Calculated properties

Compound, System, Theory, Remark, Free-energy change ΔG from reactants to products at 25 °C [kJ mol⁻¹]
aqueous reaction H3PO4 + Al(OH)2(OAlF(OH)(H2O))(H2O) → P(O)(OH)2(OAlF(OH)(H2O)) + Al(OH)3(H2O), "1 M in pure H2O, no dissociation, no explicit solvent waters", PBE0-D3(BJ)/SMD//B3LYP-D4, checked against only a few measurements, 4.1